DFT results

Calculations on MnGaSn (I4/mmm) (spins ferromagnetic) with optB86b-vdW yield a density of states N(E) averaged over approximately E<sub>F</sub> ± 0.4 eV of 0.622 states/eV per atom, a spin polarization near the Fermi level of -9.75 % and a maximum atom-resolved spin moment of 2.251 μ_B.
Calculations on Bi2Sn3Sb6 (R3m) (at 2 GPa) with vdW-DF3-opt1 yield a density of states N(E) averaged over approximately E<sub>F</sub> ± 0.4 eV of 0.402 states/eV per atom.
With DFT-HSE06, we obtain for ScPd<sub>2</sub>Sb (No. 71) a density of states N(E) averaged over approximately E<sub>F</sub> ± 0.4 eV of 0.164 states/eV per atom and a total-energy difference E − E_Fm-3m of -5.68 meV/atom.
With DFT-r2SCAN, we obtain for TiCr<sub>2</sub>NbO<sub>8</sub> (No. 21) (on the lattice of TiV2NbO8) a density of states N(E) averaged over approximately E<sub>F</sub> ± 0.4 eV of 0.186 states/eV per atom, a spin polarization near the Fermi level of 100 % and a maximum atom-resolved spin moment of 2.503 μ_B.
Calculations on Ga<sub>4</sub>SnSb<sub>2</sub>Te (No. 8) with DFT-r2SCAN yield a density of states N(E) averaged over approximately E<sub>F</sub> ± 0.4 eV of 0.086 states/eV per atom and a total energy with respect to the I-42m-ordered phase of 29.66 meV/atom.
Calculations on W<sub>2</sub>NiPt (No. 139) with mBEEF yield a density of states N(E) averaged over approximately E<sub>F</sub> ± 0.4 eV of 0.802 states/eV per atom.
With HLE17, we obtain for In<sub>5</sub>AuSb<sub>6</sub> (No. 21) a density of states N(E) averaged over approximately E<sub>F</sub> ± 0.4 eV of 0.432 states/eV per atom.
Calculations on Lu<sub>6</sub>O<sub>3</sub>N<sub>2</sub> (No. 12) with r²SCAN+SOC yield a density of states N(E) averaged over approximately E<sub>F</sub> ± 0.4 eV of 0.328 states/eV per atom.
Calculations on Cr<sub>2</sub>AuSe<sub>4</sub> (No. 227) with r²SCAN+rVV10 yield a density of states N(E) averaged over approximately E<sub>F</sub> ± 0.4 eV of 0.333 states/eV per atom, a spin polarization near the Fermi level of 38.08 % and a maximum atom-resolved spin moment of 2.994 μ_B.
With DFT-r2SCAN, we obtain for FeNi<sub>9</sub>Zn<sub>2</sub> (No. 123) (at 5 GPa) a density of states N(E) averaged over approximately E<sub>F</sub> ± 0.4 eV of 0.732 states/eV per atom, a spin polarization near the Fermi level of -50.09 % and a maximum atom-resolved spin moment of 3.089 μ_B.
With DFT-PBEsol, we obtain for Mn5Co6In (Cmmm) (remark: doubtful) a density of states N(E) averaged over approximately E<sub>F</sub> ± 0.4 eV of 0.762 states/eV per atom.
With BEEF-vdW, we obtain for Nb<sub>2</sub>Mo<sub>3</sub>Se<sub>10</sub> (No. 8) (remark: doubtful: the average over energy may be far from the value at the Fermi level itself, and can even change the other way) a density of states N(E) averaged over approximately E<sub>F</sub> ± 0.4 eV of 0.324 states/eV per atom.
With DFT-r2SCAN, we obtain for NbMo<sub>2</sub>Pt<sub>2</sub>Ga<sub>6</sub> (No. 8) a density of states N(E) averaged over approximately E<sub>F</sub> ± 0.4 eV of 0.457 states/eV per atom.
With DFT-HSE06, we obtain for V<sub>6</sub>Cr<sub>2</sub>Mo<sub>3</sub>In (No. 71) (at 6 GPa) a density of states N(E) averaged over approximately E<sub>F</sub> ± 0.4 eV of 0.538 states/eV per atom.
With DFT-r2SCAN, we obtain for Mg<sub>3</sub>CdHfO<sub>6</sub> (No. 160) a density of states N(E) averaged over approximately E<sub>F</sub> ± 0.4 eV of 0.283 states/eV per atom.
Calculations on Zr<sub>8</sub>Cu<sub>2</sub>AsP (No. 83) (at 20 GPa) with DFT (LDA) yield a density of states N(E) averaged over approximately E<sub>F</sub> ± 0.4 eV of 0.809 states/eV per atom.